We ran SOGGA on HgAg$_{2}$SiS$_{3}$Se (space group Cm) and found that its bulk modulus B$_{0}$ is 51 GPa.
We ran PET-OMat-S+D3(BJ) (machine-learned potential) on TiSi$_{4}$C$_{5}$ (space group R3m) and found that its bulk modulus B$_{0}$ is 202 GPa.